crystal & system & theory & remark & mean ICOHP per Br-Si bond, added Br with 1 Si neighbors [eV] & ⟨ICOBI⟩(Br–Si), added Br, CN_Si = 1 \\
\hline
4H polytype SiC(11-20), adsorbed Br coverage 7.5 nm⁻² on the initially clean surface & 1.07 nm² slab cell & r²SCAN+rVV10 & from a provisional projection & -6.79 & 0.90 \\